Relaxed structures from a DFT study of Ni on Al's site in GaAl3P4 (P-43m)

They can include metastable forms and reference structures, such as a clean host or a free molecule. Learned potentials proposed many of the starting structures, and made any amorphous part.

A periodic cell (Al35Ga12NiP48, charge +2, atomic moments summing to 0.8 μB), relaxed in r2SCAN:
96
Lattice="5.4726 10.9453 5.4726 5.4726 5.4726 -10.9453 -5.4726 10.9453 -5.4726" pbc="T T T"
P 1.309 17.874 -14.969
Al 0 13.686 -13.682
Al 2.73 16.447 -13.654
P 4.113 12.306 -12.302
P 1.375 15.047 -12.312
P 4.079 23.238 -12.314
Ga 0.031 16.452 -10.963
Ga 5.432 5.515 -10.927
Al 2.735 8.221 -10.94
Ga -0.002 10.953 -10.943
Al 2.747 13.689 -10.935
Al 2.743 19.135 -10.947
P 1.381 12.306 -9.569
P 6.841 12.314 -9.57
P -1.367 15.068 -9.597
P 4.112 15.054 -9.569
P 1.377 17.788 -9.563
P 4.1 20.524 -9.582
P 6.836 23.258 -9.571
P 4.182 9.49 -9.498
Al 2.748 5.512 -8.243
Ni 5.47 8.208 -8.212
Al 2.744 10.935 -8.193
Al -2.754 10.962 -8.209
Al 0.004 13.703 -8.208
Al 5.48 13.693 -8.206
Al 2.749 16.42 -8.197
Al 0.011 19.157 -8.2
Al 5.477 19.161 -8.207
Al 2.732 21.883 -8.211
P 4.183 6.927 -6.899
P 6.774 9.462 -6.909
P 4.105 23.26 -6.853
P 1.355 9.585 -6.842
P -1.388 12.326 -6.836
P 4.109 12.316 -6.848
P 1.373 15.053 -6.836
P 6.843 15.065 -6.842
P 4.105 17.801 -6.839
P 1.367 20.525 -6.835
P 6.848 20.538 -6.837
Al 2.744 2.746 -5.491
Ga -0.001 5.489 -5.486
Al -2.751 8.219 -5.461
Al 2.742 8.253 -5.484
Ga 5.444 10.924 -5.496
Ga -0.01 10.97 -5.464
Al -2.74 13.726 -5.464
Al 2.737 13.69 -5.467
Al 8.196 13.682 -5.487
Ga 0.012 16.439 -5.47
Ga 5.468 16.428 -5.479
Al 2.736 19.165 -5.466
P 1.377 6.852 -4.122
P -1.381 9.594 -4.104
P 4.111 9.576 -4.094
P 1.379 12.316 -4.103
P 6.845 12.292 -4.129
P -1.35 15.049 -4.101
P 4.108 15.06 -4.106
P 9.573 15.053 -4.105
P 1.37 17.804 -4.09
P 6.834 17.81 -4.106
P 4.094 20.54 -4.097
Al 0.002 2.75 -2.75
Al 5.481 13.689 -2.759
Al -2.729 5.477 -2.739
Al 2.752 5.497 -2.749
Al 0.007 8.232 -2.731
Al 2.745 10.963 -2.728
Al 0.016 13.685 -2.729
Al 2.735 16.427 -2.732
Al -0.018 19.161 -2.726
Al 5.456 19.169 -2.737
P 1.371 4.115 -1.378
P 4.107 6.848 -1.364
P 1.379 9.583 -1.365
P -1.35 12.316 -1.365
P 4.118 12.334 -1.371
P 1.376 15.054 -1.369
P 6.861 15.074 -1.383
P 4.094 17.806 -1.369
P 1.353 20.549 -1.342
Ga 0.021 5.468 0.006
Al 2.745 8.218 0
Ga 0.013 10.947 0.013
Ga 5.476 10.956 -0.003
Al 2.743 13.692 0
Ga -0.002 16.415 -0.003
P 4.107 9.585 1.372
P 1.377 12.326 1.372
P 6.843 12.334 1.36
P 4.114 15.062 1.359
Al 2.72 5.446 2.708
Al 2.735 10.952 2.731
P 4.099 12.34 4.099

A periodic cell (Al17Ga6NiP24, charge +2, net moment 1 μB), relaxed in HSE06:
48
Lattice="-5.4726 -5.4726 5.4726 -5.4726 5.4726 5.4726 -5.4726 0 -10.9453" pbc="T T T"
P -6.843 1.499 -6.905
P -9.612 4.139 -6.794
Al -8.176 -2.693 -5.499
Ga -5.4 0.048 -5.514
Ga -10.904 -0.035 -5.446
Al -8.243 2.789 -5.446
P -6.812 -1.334 -4.156
P -9.582 1.366 -4.101
P -9.579 -3.978 -4.025
P -12.276 -1.467 -3.977
Al -8.191 -0.006 -2.797
Ni -10.947 -2.778 -2.74
Al -13.707 0 -2.681
Al -2.734 -0.007 -2.737
Al -10.947 2.75 -2.736
Al -5.48 2.728 -2.713
P -9.63 -1.473 -1.48
P -4.098 -1.38 -1.381
P -6.87 1.344 -1.379
P -12.314 1.369 -1.373
P -9.563 4.11 -1.385
Al -8.183 -2.794 -0.02
Ga -10.99 -0.036 -0.03
Ga -5.484 -0.018 -0.019
Ga -0.069 0.046 0.035
Al -8.203 2.729 -0.001
P -6.861 -1.377 1.342
P -9.565 1.321 1.33
P -9.571 -4.08 1.375
P -12.323 -1.359 1.384
P -1.383 -1.361 1.384
P -4.155 1.369 1.379
P -6.845 4.092 1.381
Al -5.47 -2.738 2.712
Al -8.212 -0.026 2.736
Al -2.751 0.031 2.694
Al -10.919 2.736 2.692
Al -13.661 0.025 2.774
Al -5.501 2.733 2.779
P -6.847 -4.075 4.103
P -9.564 -1.38 4.127
P -4.094 -1.358 4.094
P -6.854 1.32 4.144
P -12.266 1.371 4.09
Al -8.237 -2.788 5.494
Ga -10.936 -0.016 5.488
Al -8.216 2.728 5.474
P -9.558 1.352 6.85

A periodic cell (Al17Ga6NiP24, charge +1, net moment 2 μB), relaxed in HSE06:
48
Lattice="-5.4726 -5.4726 5.4726 -5.4726 5.4726 5.4726 -5.4726 0 -10.9453" pbc="T T T"
P -6.84 -1.353 -9.567
P -9.543 -1.341 -6.863
P -6.816 1.499 -6.869
P -9.596 4.124 -6.809
Al -8.184 -2.712 -5.506
Ga -10.921 -0.045 -5.457
Ga -5.428 0.052 -5.494
Al -8.237 2.774 -5.439
P -9.609 -3.986 -4.074
P -12.288 -1.487 -4.06
P -6.827 -1.347 -4.144
P -9.581 1.347 -4.095
Al -8.224 -0.045 -2.762
Ni -10.942 -2.737 -2.739
Al -13.672 -0.038 -2.712
Al -2.733 -0.01 -2.737
Al -10.948 2.739 -2.737
Al -5.503 2.728 -2.725
P -9.623 -1.488 -1.393
P -4.091 -1.383 -1.37
P -6.882 1.338 -1.376
P -12.31 1.351 -1.377
P -9.58 4.117 -1.381
Al -8.178 -2.766 0.018
Ga -10.971 -0.04 -0.011
Ga -5.481 -0.014 -0.016
Al -8.222 2.729 -0.006
P -9.571 -4.086 1.388
P -6.835 -1.373 1.371
P -12.347 -1.342 1.398
P -9.579 1.337 1.35
P -4.138 1.376 1.364
P -6.85 4.086 1.369
Al -5.446 -2.739 2.723
Al -8.214 -0.017 2.737
Al -2.716 0.061 2.698
Al -10.931 2.742 2.713
Al -13.702 0.057 2.766
Al -5.49 2.735 2.762
P -6.845 -4.083 4.087
P -9.59 -1.377 4.102
P -6.844 1.329 4.127
P -12.286 1.377 4.103
Ga -5.51 -5.425 5.485
Al -8.24 -2.765 5.455
Ga -10.939 -0.009 5.485
Al -8.198 2.729 5.48
P -9.543 1.344 6.85

A periodic cell (Al17Ga6NiP24, charge -1, net moment 2 μB), relaxed in HSE06:
48
Lattice="-5.4726 -5.4726 5.4726 -5.4726 5.4726 5.4726 -5.4726 0 -10.9453" pbc="T T T"
P -6.841 -1.347 -9.566
Al -8.207 0.026 -8.178
P -9.574 -1.371 -6.838
P -6.878 1.408 -6.818
Ga -10.92 -5.446 -5.463
Al -8.185 -2.744 -5.487
Ga -5.501 0.032 -5.489
Al -8.232 2.727 -5.458
Ga -10.969 -0.037 -5.437
P -9.533 -4.079 -4.137
P -6.838 -1.36 -4.104
P -9.592 1.365 -4.09
P -12.266 -1.42 -4.043
Al -13.653 -0.028 -2.754
Ni -10.94 -2.858 -2.745
Al -8.245 -0.031 -2.721
Al -2.738 0.009 -2.734
Al -10.948 2.739 -2.736
Al -5.48 2.741 -2.735
P -6.844 -4.096 -1.363
P -9.632 -1.421 -1.425
P -4.108 -1.372 -1.374
P -12.304 1.363 -1.383
P -6.854 1.362 -1.377
P -9.579 4.125 -1.38
Al -8.247 -2.712 -0.03
Ga -10.926 -0.035 -0.034
Ga -5.479 0.004 0.004
Al -8.213 2.749 -0.012
P -9.578 -4.096 1.374
P -12.318 -1.371 1.368
P -6.859 -1.373 1.363
P -9.574 1.37 1.356
P -4.102 1.375 1.366
P -6.842 4.103 1.376
Al -5.472 -2.727 2.737
Al -13.682 0.024 2.709
Al -8.21 0.01 2.738
Al -10.952 2.732 2.726
Al -5.469 2.732 2.745
P -6.844 -4.093 4.102
P -9.565 -1.375 4.107
P -6.845 1.371 4.118
Al -8.178 -2.709 5.504
Ga -10.941 0.003 5.469
Al -8.208 2.749 5.487
P -9.572 1.367 6.852
P -9.58 -1.364 9.575

A periodic cell (Al17Ga6NiP24, charge -2, net moment 1 μB), relaxed in HSE06:
48
Lattice="-5.4726 -5.4726 5.4726 -5.4726 5.4726 5.4726 -5.4726 0 -10.9453" pbc="T T T"
P -6.835 -1.355 -9.568
Al -8.175 0.035 -8.159
P -6.815 1.427 -6.872
P -9.554 -1.373 -6.832
Ga -5.529 0.038 -5.503
Al -8.196 2.69 -5.493
Ga -10.887 -5.441 -5.444
Al -8.221 -2.786 -5.445
Ga -10.974 -0.053 -5.429
P -9.605 -4.053 -4.074
P -12.286 -1.427 -4.069
P -6.846 -1.369 -4.098
P -9.58 1.36 -4.093
P -4.109 1.372 -4.099
Al -13.639 -0.045 -2.763
Ni -10.93 -2.736 -2.729
Al -5.484 -2.728 -2.734
Al -8.249 -0.043 -2.698
Al -2.738 0.014 -2.733
Al -10.942 2.73 -2.733
P -6.855 -4.094 -1.366
P -9.601 -1.416 -1.383
P -4.111 -1.359 -1.36
P -12.306 1.363 -1.374
P -6.846 1.372 -1.377
P -9.577 4.117 -1.369
Al -8.238 -2.696 -0.012
Ga -10.914 -0.044 -0.031
Ga -5.48 0.018 0.021
Al -8.212 2.749 -0.006
P -12.331 -1.372 1.368
P -6.842 -1.373 1.391
P -9.582 1.383 1.369
P -4.087 1.377 1.371
P -6.836 4.113 1.372
Al -10.955 -2.723 2.727
Al -13.714 0.036 2.691
Al -8.204 0.027 2.74
Al -5.464 2.735 2.74
Al -5.458 -2.727 2.758
P -6.838 -4.104 4.106
P -9.569 -1.367 4.092
P -6.834 1.379 4.122
P -4.102 4.094 4.099
Al -8.176 -2.696 5.493
Ga -10.939 0.016 5.46
Al -8.205 2.751 5.49
P -9.569 1.368 6.857

A periodic cell (Al17Ga6NiP24, charge +3), relaxed in HSE06:
48
Lattice="-5.4726 -5.4726 5.4726 -5.4726 5.4726 5.4726 -5.4726 0 -10.9453" pbc="T T T"
P -6.773 1.462 -6.921
Al -8.21 -2.666 -5.484
Ga -10.883 0.008 -5.489
Ga -5.375 0.016 -5.481
Al -8.209 2.807 -5.462
P -6.826 -1.342 -4.139
P -9.56 1.374 -4.12
P -9.672 -3.988 -4.004
P -12.222 -1.47 -4.012
Al -8.193 0.007 -2.799
Ni -10.957 -2.73 -2.723
Al -13.692 0.002 -2.674
Al -2.738 -0.013 -2.738
Al -10.946 2.738 -2.737
Al -5.487 2.732 -2.697
P -9.665 -1.469 -1.463
P -4.097 -1.381 -1.38
P -6.872 1.339 -1.366
P -12.333 1.38 -1.352
P -9.568 4.088 -1.375
P -15.069 -1.338 -1.33
Al -8.188 -2.804 -0.003
Ga -11.011 0.006 0.01
Ga -5.478 -0.026 -0.02
Ga -0.101 0.018 0.005
Al -8.196 2.723 0.01
P -6.859 -1.378 1.339
P -9.557 1.327 1.344
P -9.58 -4.075 1.391
P -12.331 -1.344 1.401
P -4.149 1.378 1.378
P -6.846 4.095 1.38
Al -5.457 -2.745 2.692
Al -8.208 -0.033 2.734
Al -2.735 0.025 2.663
Al -10.92 2.733 2.699
Al -13.689 0.028 2.81
Al -5.501 2.737 2.772
P -6.84 -4.073 4.082
P -9.558 -1.377 4.128
P -4.096 -1.35 4.078
P -6.859 1.328 4.126
P -12.272 1.378 4.093
Al -8.231 -2.801 5.476
Ga -10.94 -0.027 5.487
Al -8.221 2.719 5.462
P -9.546 1.333 6.836
P -6.853 4.089 6.849

A periodic cell (Al17Ga6NiP24, charge -3), relaxed in HSE06:
48
Lattice="-5.4726 -5.4726 5.4726 -5.4726 5.4726 5.4726 -5.4726 0 -10.9453" pbc="T T T"
P -6.827 -1.336 -9.579
Al -8.151 0.047 -8.134
P -6.737 1.468 -6.948
P -9.559 -1.369 -6.828
Ga -5.571 0.041 -5.525
Al -8.148 2.663 -5.536
Al -8.252 -2.81 -5.428
Ga -10.99 -0.047 -5.423
P -6.87 -1.378 -4.094
P -9.566 1.367 -4.112
P -9.665 -4.004 -4.019
P -12.209 -1.453 -4.025
Al -13.599 -0.043 -2.802
Ni -10.936 -2.73 -2.747
Al -5.496 -2.723 -2.737
Al -8.27 -0.044 -2.689
Al -2.727 0.038 -2.747
Al -10.936 2.732 -2.748
P -9.662 -1.454 -1.469
P -6.874 -4.093 -1.38
P -15.001 -1.378 -1.398
P -4.096 -1.35 -1.376
P -12.303 1.37 -1.38
P -6.834 1.39 -1.386
P -9.578 4.137 -1.383
Al -8.267 -2.658 -0.059
Ga -10.881 -0.048 -0.071
Ga -16.304 0.037 0.033
Ga -5.465 0.033 0.009
Al -8.217 2.761 -0.023
P -9.574 -4.101 1.337
P -12.315 -1.367 1.335
P -6.836 -1.363 1.373
P -9.578 1.4 1.369
P -4.059 1.382 1.361
P -6.832 4.121 1.356
Al -13.728 0.046 2.641
Al -10.942 -2.718 2.696
Al -8.203 0.033 2.728
Al -5.436 2.75 2.723
Al -5.461 -2.72 2.758
P -6.827 -4.102 4.119
P -9.568 -1.363 4.086
P -6.827 1.399 4.086
Ga -10.938 0.034 5.446
Al -8.133 -2.659 5.513
Al -8.187 2.761 5.477
P -9.566 1.388 6.842

A periodic cell (Al17Ga6NiP24, charge +1), relaxed in HSE06 with forces of up to 0.11 eV/Å left:
48
Lattice="-5.4726 -5.4726 5.4726 -5.4726 5.4726 5.4726 -5.4726 0 -10.9453" pbc="T T T"
P -6.866 -1.332 -9.546
P -6.942 1.563 -6.87
P -9.643 4.162 -6.77
Al -8.13 -2.693 -5.535
Ga -5.448 0.107 -5.548
Ga -10.995 -5.372 -5.396
Ga -10.943 -0.088 -5.394
Al -8.307 2.788 -5.404
P -6.804 -1.31 -4.171
P -9.493 -3.926 -4.069
P -9.617 1.353 -4.076
P -12.272 -1.509 -3.909
Al -8.214 -0.028 -2.785
Ni -10.956 -2.93 -2.745
Al -13.709 -0.022 -2.682
Al -2.744 0.001 -2.734
Al -5.483 2.733 -2.719
Al -10.951 2.766 -2.733
P -9.654 -1.522 -1.553
P -4.109 -1.381 -1.381
P -12.295 1.357 -1.399
P -6.882 1.35 -1.386
P -9.571 4.148 -1.39
Ga -10.967 -0.085 -0.082
Al -8.213 -2.778 -0.049
Ga -5.501 -0.012 -0.018
Al -8.229 2.738 -0.011
P -6.881 -1.379 1.339
P -9.585 1.311 1.315
P -9.574 -4.077 1.368
P -12.324 -1.359 1.374
P -4.175 1.376 1.384
P -6.858 4.092 1.38
Al -5.483 -2.731 2.722
Al -13.654 0.046 2.744
Al -8.222 -0.015 2.739
Al -2.775 0.054 2.728
Al -10.931 2.74 2.678
Al -5.514 2.741 2.796
P -6.861 -4.071 4.111
P -9.562 -1.384 4.138
P -4.103 -1.358 4.102
P -12.267 1.375 4.093
P -6.854 1.31 4.163
Al -8.226 -2.776 5.529
Ga -10.937 -0.009 5.492
Al -8.212 2.741 5.485
P -9.561 1.359 6.862

A periodic cell (Al17Ga6NiP24, charge +1), relaxed in HSE06:
48
Lattice="-5.4726 -5.4726 5.4726 -5.4726 5.4726 5.4726 -5.4726 0 -10.9453" pbc="T T T"
P -6.869 -1.333 -9.545
P -6.932 1.502 -6.858
Al -8.146 -2.695 -5.521
Ga -5.433 0.079 -5.524
Ga -10.952 -0.068 -5.408
Al -8.292 2.783 -5.42
P -6.807 -1.324 -4.157
P -9.506 -3.975 -4.077
P -9.613 1.356 -4.083
P -12.304 -1.498 -3.961
Al -8.213 -0.024 -2.779
Ni -10.957 -2.899 -2.74
Al -13.704 -0.023 -2.694
Al -2.744 0.003 -2.734
Al -5.484 2.732 -2.73
Al -10.954 2.763 -2.733
P -9.614 -1.503 -1.501
P -4.109 -1.372 -1.378
P -12.302 1.358 -1.39
P -6.875 1.352 -1.392
P -9.566 4.142 -1.396
Ga -10.961 -0.067 -0.066
Al -8.192 -2.76 -0.03
Ga -5.503 -0.006 -0.015
Al -8.217 2.741 -0.016
P -9.571 1.325 1.318
P -9.567 -4.074 1.365
P -12.324 -1.362 1.367
P -6.862 -1.374 1.355
P -4.173 1.379 1.376
P -6.858 4.102 1.377
Al -5.482 -2.735 2.732
Al -13.645 0.042 2.746
Al -8.221 -0.015 2.74
Al -2.789 0.046 2.725
Al -10.921 2.735 2.69
Al -5.523 2.736 2.785
P -6.87 -4.068 4.114
P -9.581 -1.377 4.121
P -4.11 -1.361 4.111
P -12.27 1.378 4.1
P -6.868 1.326 4.161
P -4.165 4.146 4.16
Ga -5.533 -5.393 5.525
Al -8.248 -2.755 5.51
Ga -10.934 -0.004 5.489
Al -8.224 2.745 5.49
P -9.565 1.358 6.867

A periodic cell (Al17Ga6NiP24, charge +2, net moment 1 μB), relaxed in DD-RSH-CAM:
48
Lattice="-5.4726 -5.4726 5.4726 -5.4726 5.4726 5.4726 -5.4726 0 -10.9453" pbc="T T T"
P -6.988 1.258 -6.709
Al -8.196 -2.715 -5.498
Ga -5.402 -0.018 -5.452
Al -8.257 2.78 -5.417
P -9.565 -4.054 -4.097
P -6.845 -1.38 -4.106
P -9.593 1.363 -4.08
Al -8.182 0.016 -2.761
Al -13.682 0.016 -2.708
Al -2.729 -0.006 -2.747
Al -10.947 2.759 -2.732
Ni -11.046 -2.814 -2.647
P -15.046 -1.353 -1.356
P -9.549 -1.376 -1.4
P -4.082 -1.377 -1.388
P -12.303 1.384 -1.378
P -6.835 1.38 -1.378
P -9.556 4.103 -1.378
Al -8.182 -2.76 -0.016
Ga -10.961 0.004 -0.011
Ga -5.466 -0.01 -0.022
Ga -0.049 0.02 -0.004
Al -8.193 2.735 -0.006
P -9.553 -4.087 1.366
P -12.311 -1.355 1.378
P -6.839 -1.37 1.353
P -1.378 -1.364 1.374
P -9.551 1.364 1.36
P -4.12 1.388 1.367
P -6.837 4.103 1.368
Al -10.935 -2.742 2.731
Al -5.477 -2.749 2.713
Al -8.201 -0.015 2.726
Al -2.781 -0.019 2.689
Al -10.926 2.726 2.73
Al -5.488 2.746 2.744
Al -13.672 0.022 2.761
P -6.847 -4.09 4.086
P -9.564 -1.372 4.097
P -4.121 -1.379 4.1
P -12.29 1.369 4.095
P -6.858 1.372 4.095
Al -8.215 -2.764 5.462
Ga -10.93 -0.01 5.473
Ga -5.458 0.011 5.458
Al -8.207 2.735 5.473
P -6.855 -1.351 6.821
P -9.56 1.368 6.841

A periodic cell (Al17Ga6NiP24, charge +1, net moment 2 μB), relaxed in DD-RSH-CAM:
48
Lattice="-5.4726 -5.4726 5.4726 -5.4726 5.4726 5.4726 -5.4726 0 -10.9453" pbc="T T T"
P -6.847 -1.364 -9.557
P -6.923 1.329 -6.785
Al -8.188 -2.728 -5.477
Ga -10.929 -0.004 -5.469
Ga -5.414 -0.001 -5.477
Al -8.245 2.752 -5.452
P -9.528 -4.058 -4.061
P -6.824 -1.369 -4.119
P -9.585 1.365 -4.087
Al -8.178 0.005 -2.766
Ni -11.033 -2.745 -2.733
Al -2.728 -0.005 -2.736
Al -10.945 2.745 -2.73
Al -5.467 2.727 -2.747
P -15.061 -1.354 -1.353
P -9.516 -1.399 -1.399
P -4.084 -1.382 -1.381
P -12.313 1.375 -1.379
P -6.839 1.371 -1.381
P -9.552 4.1 -1.388
Al -8.168 -2.765 -0.01
Ga -10.963 -0.025 -0.03
Ga -5.471 -0.01 -0.012
Al -8.2 2.732 -0.009
P -9.55 -4.088 1.367
P -12.313 -1.381 1.363
P -6.843 -1.372 1.368
P -9.56 1.353 1.35
P -4.122 1.371 1.379
P -6.843 4.096 1.373
Al -5.488 -2.739 2.737
Al -13.654 0.004 2.74
Al -8.212 -0.016 2.73
Al -2.765 -0.009 2.728
Al -10.929 2.73 2.723
Al -5.489 2.741 2.75
P -6.856 -4.086 4.112
P -9.58 -1.379 4.092
P -4.112 -1.382 4.111
P -12.285 1.36 4.092
P -6.861 1.362 4.107
Ga -5.501 -5.44 5.502
Al -8.243 -2.748 5.469
Ga -10.934 -0.006 5.477
Al -8.206 2.741 5.483
P -6.926 -1.331 6.826
P -9.583 1.387 6.85
Al -8.244 0.032 8.228

A periodic cell (Al17Ga6NiP24, charge -1, net moment 2 μB), relaxed in DD-RSH-CAM with forces of up to 0.10 eV/Å left:
48
Lattice="-5.4726 -5.4726 5.4726 -5.4726 5.4726 5.4726 -5.4726 0 -10.9453" pbc="T T T"
Al -8.211 0.006 -8.178
P -9.577 -1.381 -6.837
P -6.895 1.364 -6.801
Al -8.187 -2.744 -5.479
Ga -5.499 0.008 -5.479
Al -8.23 2.726 -5.465
P -9.515 -4.126 -4.155
P -12.308 -1.375 -4.081
P -6.841 -1.371 -4.084
P -9.587 1.372 -4.089
Ni -10.938 -2.829 -2.747
Al -5.48 -2.741 -2.73
Al -8.233 -0.014 -2.716
Al -2.74 0.008 -2.735
Al -10.947 2.738 -2.737
P -6.856 -4.097 -1.365
P -9.592 -1.375 -1.385
P -4.107 -1.369 -1.372
P -12.309 1.372 -1.385
P -6.843 1.374 -1.382
P -9.571 4.108 -1.378
Al -8.24 -2.709 -0.018
Ga -16.397 0.001 -0.001
Ga -10.926 -0.013 -0.017
Ga -5.479 0.007 0.009
Al -8.207 2.745 -0.009
P -9.576 -4.1 1.374
P -12.315 -1.383 1.367
P -6.86 -1.375 1.374
P -1.377 -1.364 1.379
P -9.572 1.386 1.372
P -4.089 1.374 1.369
P -6.843 4.106 1.374
Al -10.943 -2.731 2.732
Al -5.481 -2.726 2.744
Al -13.676 0.002 2.711
Al -8.209 0.016 2.738
Al -5.469 2.731 2.728
P -6.847 -4.098 4.1
P -9.562 -1.376 4.096
P -6.847 1.387 4.104
P -4.105 4.095 4.083
Al -8.183 -2.706 5.492
Ga -10.941 0.005 5.464
Ga -5.498 -0.017 5.492
Al -8.215 2.744 5.484
P -9.583 1.379 6.857
Al -8.194 -0.01 8.189

A periodic cell (Al17Ga6NiP24, charge -2, net moment 1 μB), relaxed in DD-RSH-CAM with forces of up to 0.13 eV/Å left:
48
Lattice="-5.4726 -5.4726 5.4726 -5.4726 5.4726 5.4726 -5.4726 0 -10.9453" pbc="T T T"
P -6.842 -1.362 -9.562
Al -8.19 0.011 -8.151
P -6.839 1.398 -6.875
P -9.556 4.085 -6.859
P -9.577 -1.384 -6.827
Ga -5.541 0.022 -5.499
Al -8.187 2.686 -5.495
Al -8.229 -2.786 -5.445
Ga -10.982 -0.034 -5.427
P -9.588 -4.095 -4.095
P -12.297 -1.404 -4.061
P -6.862 -1.379 -4.084
P -9.574 1.371 -4.089
Ni -10.883 -2.749 -2.716
Al -5.489 -2.723 -2.723
Al -8.234 -0.014 -2.692
Al -2.739 0.017 -2.736
Al -10.945 2.728 -2.733
P -6.867 -4.095 -1.374
P -9.58 -1.366 -1.373
P -4.097 -1.367 -1.364
P -12.314 1.372 -1.376
P -6.836 1.396 -1.374
P -9.579 4.117 -1.376
Al -8.236 -2.685 -0.02
Ga -16.362 0.005 0.017
Ga -10.912 -0.017 -0.022
Ga -5.474 0.016 0.012
Al -8.223 2.751 -0.007
P -9.572 -4.102 1.357
P -12.314 -1.382 1.362
P -6.843 -1.371 1.392
P -9.579 1.398 1.392
P -4.083 1.37 1.377
P -6.846 4.103 1.374
Al -10.938 -2.727 2.718
Al -13.703 0.015 2.679
Al -8.209 0.019 2.743
Al -5.455 2.738 2.733
Al -5.477 -2.733 2.764
P -6.851 -4.106 4.118
P -9.571 -1.373 4.097
P -6.835 1.386 4.1
Al -8.176 -2.692 5.508
Ga -10.948 0.016 5.465
Al -8.198 2.745 5.487
P -9.579 1.386 6.856
Al -8.176 -0.024 8.175

A periodic cell (Al17Ga6NiP24, charge +3), relaxed in DD-RSH-CAM with forces of up to 0.11 eV/Å left:
48
Lattice="-5.4726 -5.4726 5.4726 -5.4726 5.4726 5.4726 -5.4726 0 -10.9453" pbc="T T T"
P -6.786 1.469 -6.935
Al -8.214 -2.666 -5.482
Ga -10.889 0 -5.481
Ga -5.38 0.024 -5.49
Al -8.207 2.811 -5.465
P -6.827 -1.342 -4.141
P -9.557 1.379 -4.122
P -9.668 -3.966 -3.984
P -12.247 -1.482 -4.013
Al -8.189 0.01 -2.805
Ni -10.959 -2.712 -2.714
Al -13.691 0.001 -2.671
Al -2.737 -0.015 -2.738
Al -10.946 2.736 -2.738
Al -5.49 2.732 -2.703
P -9.632 -1.476 -1.462
P -4.096 -1.386 -1.384
P -6.873 1.344 -1.369
P -12.336 1.385 -1.352
P -9.567 4.084 -1.377
P -15.069 -1.336 -1.33
Al -8.18 -2.812 0.006
Ga -11.007 -0.004 0
Ga -5.479 -0.028 -0.02
Ga -0.091 0.028 0.016
Al -8.198 2.722 0.011
P -6.858 -1.381 1.347
P -9.556 1.325 1.343
P -9.578 -4.078 1.396
P -12.336 -1.343 1.403
P -4.149 1.38 1.381
P -6.847 4.089 1.384
Al -5.455 -2.748 2.696
Al -8.208 -0.031 2.734
Al -2.736 0.02 2.661
Al -10.921 2.732 2.694
Al -13.693 0.029 2.808
Al -5.499 2.737 2.777
P -6.841 -4.077 4.079
P -9.56 -1.379 4.12
P -4.095 -1.352 4.076
P -6.86 1.328 4.125
P -12.273 1.38 4.088
Al -8.238 -2.808 5.466
Ga -10.941 -0.028 5.488
Al -8.219 2.719 5.462
P -9.542 1.335 6.839
P -6.852 4.086 6.849

A periodic cell (Al17Ga6NiP24, charge +3), relaxed in DD-RSH-CAM:
48
Lattice="-5.4726 -5.4726 5.4726 -5.4726 5.4726 5.4726 -5.4726 0 -10.9453" pbc="T T T"
P -6.888 1.367 -6.85
Al -8.195 -2.724 -5.483
Ga -10.922 -0.024 -5.485
Ga -5.415 0.002 -5.497
Al -8.237 2.752 -5.46
P -9.594 -4.081 -4.107
P -6.827 -1.362 -4.13
P -9.59 1.361 -4.096
Al -8.16 0.019 -2.783
Ni -10.908 -2.616 -2.66
Al -2.746 -0.013 -2.747
Al -10.959 2.733 -2.743
P -4.096 -1.367 -1.381
P -12.318 1.362 -1.378
P -6.834 1.386 -1.371
P -9.568 4.093 -1.39
P -9.429 -1.28 -1.263
Al -8.152 -2.796 0.029
Ga -10.972 0.005 0.019
Ga -5.472 -0.02 -0.015
Ga -0.076 -0.003 0.001
Al -8.206 2.726 -0.01
P -9.576 -4.088 1.37
P -12.33 -1.364 1.372
P -6.822 -1.364 1.379
P -1.396 -1.379 1.369
P -9.546 1.373 1.379
P -4.131 1.379 1.373
P -6.86 4.095 1.378
Al -5.469 -2.768 2.739
Al -10.942 -2.736 2.731
Al -8.201 -0.024 2.74
Al -2.755 -0.009 2.697
Al -10.929 2.733 2.728
Al -5.495 2.726 2.747
Al -13.688 0.004 2.757
P -6.867 -4.093 4.09
P -9.583 -1.364 4.089
P -4.1 -1.382 4.091
P -12.291 1.372 4.089
P -6.859 1.361 4.113
P -4.129 4.106 4.125
Al -8.254 -2.779 5.446
Ga -10.948 -0.035 5.478
Al -8.228 2.714 5.469
P -6.904 -1.38 6.809
P -9.576 1.359 6.837
Al -8.241 -0.015 8.241

A periodic cell (Al17Ga6NiP24, charge -3), relaxed in DD-RSH-CAM:
48
Lattice="-5.4726 -5.4726 5.4726 -5.4726 5.4726 5.4726 -5.4726 0 -10.9453" pbc="T T T"
P -6.83 -1.336 -9.575
Al -8.153 0.047 -8.13
P -6.74 1.469 -6.952
P -9.556 -1.375 -6.826
Ga -5.573 0.042 -5.526
Al -8.15 2.657 -5.538
Al -8.25 -2.815 -5.426
Ga -10.991 -0.047 -5.422
P -6.872 -1.38 -4.092
P -9.564 1.368 -4.107
P -9.663 -4.003 -4.015
P -12.212 -1.455 -4.022
Al -13.601 -0.043 -2.806
Ni -10.936 -2.73 -2.747
Al -5.497 -2.723 -2.736
Al -8.268 -0.044 -2.685
Al -2.727 0.038 -2.747
Al -10.936 2.733 -2.748
P -9.659 -1.456 -1.472
P -6.879 -4.09 -1.382
P -14.999 -1.38 -1.4
P -4.094 -1.352 -1.378
P -12.305 1.371 -1.385
P -6.834 1.394 -1.389
P -9.575 4.137 -1.386
Al -8.265 -2.653 -0.058
Ga -10.88 -0.048 -0.072
Ga -16.301 0.038 0.034
Ga -5.466 0.033 0.009
Al -8.218 2.761 -0.023
P -9.57 -4.099 1.336
P -12.318 -1.373 1.333
P -6.837 -1.365 1.378
P -9.578 1.403 1.371
P -4.054 1.385 1.363
P -6.835 4.118 1.358
Al -13.725 0.045 2.637
Al -10.942 -2.718 2.692
Al -8.203 0.035 2.728
Al -5.435 2.75 2.721
Al -5.461 -2.721 2.761
P -6.831 -4.101 4.12
P -9.568 -1.365 4.081
P -6.826 1.402 4.083
Ga -10.938 0.035 5.445
Al -8.135 -2.654 5.512
Al -8.185 2.761 5.477
P -9.565 1.392 6.844
